Task: estimate the PBE0-D3(BJ)/SMD//B3LYP-D4 result for the aqueous oxidation of the Si-Si bond of SiF-Si under the dimer of a nine-atom cage cut from Si(100) and capped with H (a cluster model of silicon) by H2O2 (1 M etchant, +3 explicit H2O, multi-step oxidation) (remark: this method missed its lab check).
Answer: Gibbs energy change ΔG for forming the prereaction complex from the separated reactants at 25 °C 31.2 kJ mol⁻¹, Gibbs free energy of the first transition state (Si-O bond formation and H transfer) relative to the separated reactants at 25 °C 70.3 kJ mol⁻¹, ΔG(separated reactants → intermediate adduct) at 25 °C 63.0 kJ mol⁻¹, relative Gibbs energy of TS2 at 25 °C (forming Si–O, breaking Si–Si and O–O, 2 H transfers, separated reactants = 0) 69.6 kJ mol⁻¹ and relative Gibbs energy of the post-reaction complex (25 °C, separated reactants as zero) -465.3 kJ mol⁻¹

Task: estimate the B2GP-PLYP-D3(BJ)//ωB97X-D3(BJ) result for gaseous SiMe(SiH3) (name: methyl(silyl)silicon) (remark: not checked against measurements).
Answer: IE_v 8.10 eV, adiabatic IP 7.55 eV, vertical electron affinity 1.06 eV, adiabatic electron affinity (EA_a) 1.26 eV and anion vertical detachment energy 1.37 eV

Q: What does ωB97X-D3(BJ) give for gaseous SbF2Br (name: bromodifluoroantimony)?
A: The Sb–F distance (center to ligand) is 1.895 Å, the antimony–bromine distance is 2.457 Å, the θ(Br–Sb–F) is 96 deg and the F–Sb–F angle is 94 deg.

Task: estimate the rev-vdW-DF2 result for CH on CH-precovered Ir(111) (precoverage 5.8 nm⁻²) (1.03 nm² surface supercell).
Answer: Bader charge on the adsorbate (net) -0.30 e, change in surface work function after adsorption -0.18 eV and top harmonic vibrational frequency of the adsorbed species 3025 1/cm

Q: What does non-spin-polarized r2SCAN+rVV10//rev-vdW-DF2 give for the reaction MoBr2* → MoBr* + Br* on Mo3Si(110) (remark: the same calculation in rev-vdW-DF2 missed its lab check; these minima needn't be the lowest)?
A: The forward reaction barrier relative to the local minimum directly before the TS is 0.449 eV and the reverse barrier from the local minimum just after the transition state is 0.109 eV.

Q: What does detailed balance with unit sticking on optB88-vdW//rev-vdW-DF2 give for Al(CH3)F2 adsorbed on Rh(111) (remark: the same calculation in rev-vdW-DF2 missed its lab check on binding energies; some starts fell apart, so it may be short-lived)?
A: The log10 of the desorption rate constant in s⁻¹ at 200 °C is 4.0, the log10 of the desorption rate constant in s⁻¹ at 300 °C is 6.2 and the log10 of the desorption rate constant in s⁻¹ at 400 °C is 7.7.

Q: What does DD-r2SCAN give for B at an interstitial site in zincblende Si0.5Ge0.5 (ordered-alloy cell, spin magnetization 1 μB with defect charge 0 and 0 μB with defect charge -1, defect charge -1 taken in a metastable atomic arrangement) (remark: one charge is never the lowest (negative U); a lower electronic state was found; such values missed their lab check)?
A: The E_opt (vertical), electron photoionization to the conduction band from charge -1 is 0.42 eV and the vertical emission energy for recombination of a valence band hole with the defect in charge state -1 is 0.68 eV.

Q: What does r2SCAN+rVV10 give for a shorted capacitor of tetragonal (P4mm) BaTiO3 (001) between Co-ended CoAl(001) electrodes (16 cation planes thick, ending in TiO2 below and BaO above, CsCl-type CoAl strained to fit the film, abrupt single-domain model, polarized away from the top interface) (remark: not checked against measurements)?
A: The perpendicular strain ε⊥ at the centre of the film, measured from bulk with the same in-plane lattice is -0.5 % and the mean bulk cation–anion polar displacement along the out-of-plane direction is 0.14 Å.

Q: What does LDA give for Mg/Ta co-substituted wurtzite AlN with cation-site fractions of 25% Mg and 12.5% Ta ((0001) film, -1% biaxial strain, one Al30Mg12Ta6N48 SQS) (remark: the same calculation in r2SCAN+rVV10 missed its lab check)?
A: The ion-clamped dielectric constant perpendicular to c is 5.12 and the electronic contribution-only relative permittivity ε∞,33, 3 ∥ c is 5.55.

Task: estimate the PBE0-D3(BJ) result for gaseous InMe2(NHMe).
Answer: In-C bond length (central atom to ligand) 2.149 Å, In-N bond length (central atom to ligand) 2.027 Å, IAO partial charge of the central In atom 0.99 e and q_Bader(In), central atom 1.33 e

Task: estimate the r2SCAN+rVV10 result for a C atom (in C3H7ClSi; bonded to 3 H and C) of the adsorbed product of the step O-Si(nPr)Cl2* + H → O-Si(nPr)Cl* + HCl (earlier: Si(nPr)Cl3 binds at O-H and loses Cl as HCl) on hydroxylated α-cristobalite SiO2(101) (single silanols, 4.9 OH/nm²) (adsorbate coverage of 0.61 per nm²) (remark: the product may have lower forms).
Answer: d(C–H) 1.09 Å, interatomic distance between bonded C atoms 1.52 Å and vertical offset Δz from the highest non-H atom of the pre-adsorption surface 1.9 Å

Task: estimate the rev-vdW-DF2 result for the fragmentation of adsorbed Ta(CH2)(CH3) into Ta(CH3) and CH2 adspecies on Al-terminated Al3Ta(110) (remark: this method puts whole depositions too far uphill).
Answer: reaction energy relative to isolated adsorbed species, without coadsorbate interactions 0.78 eV

Task: estimate the LAK on r2SCAN geometries result for an O atom (bonded to 2 In and 1 Ga; to 3 In and 1 Ga without the defect; 3.78 Å from the defect) at interstitial H (charge -1; as a hydroxyl; nearest metals Ga at 2.4 Å, In at 2.6 Å, In at 2.7 Å, Ga at 2.8 Å and Ga at 2.9 Å) in amorphous In-Ga oxide (In:Ga = 1:1) (remark: such values missed their lab check; a learned potential made the glass; the structure isn't a minimum in HSE06; metals trap two of the electrons, and in HSE06 such forms are almost never as stable as charge +1; includes a lasting rearrangement of the glass; the sign means little, as η is near 1).
Answer: C_Q (e²qQ/h) of ¹⁷O -2.68 MHz

Task: estimate the transition-state theory on ωB97M-V//PBE0-D3(BJ) result for the gas-phase reaction ZnMe(StBu) → ZnMe(SH) + Me2C=CH2 (remark: not checked against measurements).
Answer: decadic logarithm of k∞ in s⁻¹ at a temperature of 200 °C -12.0, decadic logarithm of k∞ in s⁻¹ at a temperature of 300 °C -7.3 and decadic logarithm of k∞ in s⁻¹ at a temperature of 400 °C -4.1

Task: estimate the ωB97M-V//r2SCAN+rVV10 result for the reaction SiH3* → SiH2* + H* (decomposition of an adsorbed fragment; the group's H moves to a surface C atom that is two bonds from its site) at two neighbouring atoms of a step's edge (C-SiH3 and bare C) on 4H-SiC(0001) with bilayer-height steps and H termination away from the reaction site (surface cell area 2.62 nm²) (remark: not checked against measurements).
Answer: E_rxn -0.74 eV

Task: estimate the transition-state theory on optB88-vdW//r2SCAN+rVV10 (no better than guessing on published processes) result for the initial uptake of MoCl5 after the inhibitor 3-hexyne (100 Pa; a full layer wherever it stays) on amorphous MoO3 slab model of molybdenum native oxide with 4.1 OH/nm² compared to an amorphous SiO2 slab with 4.1 OH/nm² (precursor partial pressure 10 Pa) (remark: r2SCAN+rVV10 missed its lab check on sticking probabilities; first steps on ideal surfaces, not a film's selectivity; one patch of a glass that a learned potential made; the limits are for a further step that takes 1 s or no time; the slab has a lower form; this approach missed its lab check on selectivity; uptake on SiO2 may be too low; uptake on oxidised Mo is rough).
Answer: lower-bound log₁₀ uptake-rate ratio, oxidised Mo/SiO2, at 250 °C -1.5, lower-bound log₁₀ uptake-rate ratio, oxidised Mo/SiO2, at 400 °C -1.6, lower-bound log₁₀ uptake-rate ratio, oxidised Mo/SiO2, at 550 °C -1.4, upper limit of log10 of the uptake rate on oxidized Mo over that on SiO2 at 250 °C 0.0, upper limit of log10 of the uptake rate on oxidized Mo over that on SiO2 at 400 °C 0.4 and upper limit of log10 of the uptake rate on oxidized Mo over that on SiO2 at 550 °C 0.7

Task: estimate the r2SCAN+rVV10 result for one HCl molecule in Si30C10O55H30 supercell representing OSG (SiCOH) with 1 terminal methyl per 3 Si (site of lowest insertion energy in one supercell, nearest atom of the unperturbed glass 2.44 Å from its center, tightest contact H–O 1.92 Å) (remark: not checked against measurements; the glass is a bond-switching model).
Answer: solution energy (relative to the free gas, negative if bound) -0.45 eV and zero-point vibrational energy (ZPVE) correction to the solution energy 0.05 eV

Q: What does r2SCAN give for an O atom (bonded to 2 Ga and 2 Zn; 3.54 Å from the defect) at an O vacancy (charge +2; the missing O was bonded to 2 In, 1 Ga and 1 Zn; nearest metals In at 2.3 Å, Zn at 2.4 Å, In at 2.5 Å, Ga at 2.8 Å and Zn at 3.3 Å) in amorphous InGaZnO4 (remark: not checked against measurements; a learned potential made the glass; without the cell's charged background, about 0.2 eV higher per unit of positive charge; with the core hole its sign may differ)?
A: The O 1s binding energy shift in the initial-state approximation, relative to the O mean in the pristine film is 0.15 eV and the initial-state O 1s core-level shift (CLS) from the same atom's binding energy in the pristine structure is 0.22 eV.

Q: What does optB88-vdW//r2SCAN+rVV10 give for the reaction MoO2Cl2 → MoO2Cl* + Cl* at a full inhibitor layer of bis(dimethylamino)dimethylsilane (bound by SiMe2(NMe2)2 → SiC6H17N2* + ½ H2; 2.0 per nm²) on bare Mo(110) (1.54 nm² cell) (remark: not checked against measurements; the inhibitors move aside, over an unknown barrier)?
A: The energy change of reaction from isolated reactants to adsorbed products is -4.53 eV.

Task: estimate the rev-vdW-DF2 result for hexagonal RhB (remark: not checked against measurements).
Answer: temperature-dependent free energy of formation evaluated at 200 °C in the harmonic approximation -0.406 eV/atom, temperature-dependent free energy of formation evaluated at 300 °C in the harmonic approximation -0.409 eV/atom and temperature-dependent free energy of formation evaluated at 400 °C in the harmonic approximation -0.413 eV/atom

Q: What does r2SCAN+rVV10 give for atomic H adsorbed on hydroxylated bixbyite Y2O3(111), with 3.1 bridging OH per nm² (0.52 adsorbates per nm²)?
A: The deformation energy of the substrate is 1.12 eV, the adsorbate-slab interaction energy, excluding deformation energies is -2.64 eV, the non-local van der Waals contribution to the adsorption energy is -0.09 eV, the adsorption ΔZPE is 0.29 eV and the top harmonic vibrational wavenumber of the adsorbate is 3652 1/cm.

Q: What does transition-state theory on r2SCAN+rVV10 give for the reaction CoCp(CO)2 → Co(C5H5)(CO)* + CO (CoCp(CO)2 = dicarbonyl(cyclopentadienyl)cobalt) on a-Si3N4 with 4.3 NH2/nm² and 4.3 NH/nm² (cell footprint 1.16 nm², gas pressure set to 10 Pa) (remark: not checked against measurements; its edge-sharing tetrahedra may be unusually reactive; one patch of a glass that a learned potential made; the slab has a lower form; with estimated vibrations)?
A: The Ea,des of the gaseous product at 250 °C (Arrhenius) is 0.21 eV, the log10 of the prefactor of desorption of the gaseous product in s⁻¹ at 250 °C is 14.9 and the log10 of the first-order rate constant for desorption of the gaseous product in s⁻¹ at 250 °C is 12.9.

Q: What does DD-PBE0 on HSE06 geometries give for a substitutional Ti impurity in Si (charge -1, spin 1/2, about D2d symmetry, nucleus: Ti with 4 Si at 2.50 Å, part of the defect and with the most spin) (remark: transition-metal guests' couplings missed their lab check; sensitive to the k-mesh; the orbital term is left out, and may be large)?
A: The anisotropic HFCC b(⁴⁷Ti) in A∥ = A_iso + 2b is 7.47 MHz.

Task: estimate the B2GP-PLYP-D3(BJ)//ωB97X-D3(BJ) result for gaseous GaMe2(tBu) (name: (tert-butyl)dimethylgallium).
Answer: IE_v 8.41 eV

Task: estimate the LAK on r2SCAN geometries result for a Ga atom (neighbours O at 1.82, 1.83, 1.84 and 1.86 Å; nearest metal Zn at 2.91 Å; 2.6 Å from the defect) at interstitial H (charge 0; as H on metal; nearest metals Zn at 1.7 Å, In at 2.3 Å, Zn at 2.5 Å, Ga at 2.6 Å and Ga at 3.2 Å) in a-InGaZnO (In:Ga:Zn = 1:3:6) (remark: a learned potential made the glass; the structure isn't a minimum in HSE06; this form is never the stable one in HSE06).
Answer: s-orbital spin population in the atom's PAW sphere -0.001 electrons, l = 1 projected spin population in the atom's PAW augmentation sphere -0.002 electrons and d-orbital spin population in the atom's PAW sphere 0.000 electrons

Task: estimate the rev-vdW-DF2 result for solid Sn(C7H5O2)2 (C7H5O2 has SMILES O=c1cccccc1[O-]) (molecular crystal, SG P-1, 2 f.u./primitive cell).
Answer: mean Sn–O bond distance 2.240 Å, shortest intermolecular oxygen–hydrogen contact distance 2.26 Å, minimum intermolecular C–C distance 3.26 Å, minimum intermolecular H–H distance 2.19 Å and shortest intermolecular tin–carbon contact distance 3.65 Å

Task: estimate the LAK on r2SCAN geometries result for an O atom (bonded to 2 In and 2 Ga; 2.79 Å from the defect) at an O vacancy (charge 0; the missing O was bonded to 1 Ga and 3 Zn; nearest metals Ga at 1.4 Å, Zn at 1.7 Å, Zn at 2.0 Å, Zn at 2.2 Å and In at 2.9 Å) in amorphous In-Ga-Zn oxide (In:Ga:Zn = 1:1:2) (remark: such values missed their lab check; a learned potential made the glass).
Answer: C_Q (e²qQ/h) of ¹⁷O -1.23 MHz

Q: What does r2SCAN+rVV10 give for vanadium on Mo's site beside O on S's site in free-standing monolayer 2H-MoS2 (remark: such values missed their lab check)?
A: The (0/+1) thermodynamic transition level above the valence band edge is -0.23 eV, the (0/+1) thermodynamic transition level below the conduction band edge is 2.00 eV, the defect level ε(+1/0) with respect to the vacuum level is -6.39 eV, the (-1/0) thermodynamic transition level above the valence band edge is 0.71 eV, the (-1/0) thermodynamic transition level below the conduction band edge is 1.06 eV and the defect level ε(0/-1) with respect to the vacuum level is -5.46 eV.

Q: What does r2SCAN give for polar orthorhombic (Pca21) HfO2 with Gd on 6.25% of the cation sites, Ce on 3.12% of the cation sites and compensating vacancies on 1.56% of the O sites (stress-free, one quasi-random Hf29Gd2CeO63 cell, uniform polarization reversal with the polar and spacer layers swapping roles) (remark: the same calculation in r2SCAN+rVV10 missed its lab check; another path to the same state is lower; real films switch at far lower fields)?
A: The Ec,int from the path's maximum slope, forward direction is 12.3 MV/cm and the Ec (intrinsic, max. path slope, backward) is 9.6 MV/cm.

Q: What does PBEsol ΔSCF on r2SCAN+rVV10 geometries give for an F atom (bonded to Mo, and to Ta of the surface; one of 4 alike) of intact adsorbed MoF6 on bare cubic TaN(100), distorted (coverage 0.65 per nm²) (remark: its lab check passed, but had no case like this; the thin slab distorts; the surface is metastable, as it has a lower form; the slab is probably too thin, so it may be 0.4 eV off; at best metastable, as a reacted form is lower)?
A: The binding energy of the F 1s photoemission line (zero at the Fermi level, calibrated using one measured line) is 684.88 eV.

Q: What does r2SCAN-D4/SMD//B3LYP-D4 with 12 explicit outer waters give for the reaction [ZrF5(H2O)]⁻ + F⁻ ⇌ [ZrF6]²⁻ + H2O in aqueous solution (remark: the same calculation in ωB97M-V/SMD missed its lab check; the method's mean absolute error on like measurements is 1.9 log units)?
A: The log stability constant (log₁₀ K) at 25 °C is 3.5.

Task: estimate the HISS result for H at an interstitial site in amorphous Ga-Zn oxide (Ga:Zn = 5:1 at. ratio) (174-atom model no. 8, EF = E_CBM, chemical potential from ½H2) (remark: a learned potential made the glass; the activation energy is too high, to judge by measurements).
Answer: ΔEf(min) + ΔEm(long-range) for charge state +1 1.63 eV